DFT results

With SCAN, we obtain for a neutral Mo vacancy in MoRu2Co (P4/mmm, #123) (32-atom supercell) a N(E) within ~0.4 eV of E_F of 0.994 states/eV per atom.

Calculations on O3-NaTiO2 (R-3m, #166) with DFT-PBE yield a N(E) within ~0.4 eV of E_F of 0.488 states/eV per atom, a spin polarisation in the vicinity of the Fermi level of 20.17 % and a maximum atom-resolved spin moment of 0.387 Bohr magnetons.

Calculations on P incorporated on the Se sublattice in pyrite-type PdSe2 (site fraction 1/16) with DFT-PBEsol yield a N(E) within ~0.4 eV of E_F of 0.556 states/eV per atom.

Calculations on Co3Ni4Cu3 (P3m1) with DFT-PBEsol yield a N(E) within ~0.4 eV of E_F of 0.958 states/eV per atom, a spin polarisation in the vicinity of the Fermi level of -49.24 % and a maximum atom-resolved spin moment of 1.758 Bohr magnetons.

With DFT-PBEsol, we obtain for the neutral Cu interstitial in GeSi2C2Sn (P3m1, #156) (24-atom supercell) a N(E) within ~0.4 eV of E_F of 0.173 states/eV per atom.

With DFT-PBE, we obtain for C15 TaCo2 (Fd-3m, #227) a N(E) within ~0.4 eV of E_F of 1.450 states/eV per atom, a spin polarisation in the vicinity of the Fermi level of -12.54 % and a maximum atom-resolved spin moment of 0.342 Bohr magnetons.

With DFT-PBEsol, we obtain for a neutral Pd interstitial in PdTe2 (P-3m1) (27-atom cell) a N(E) within ~0.4 eV of E_F of 0.485 states/eV per atom.

Calculations on Ru (Fm-3m) with DFT-PBEsol yield a N(E) within ~0.4 eV of E_F of 1.012 states/eV per atom.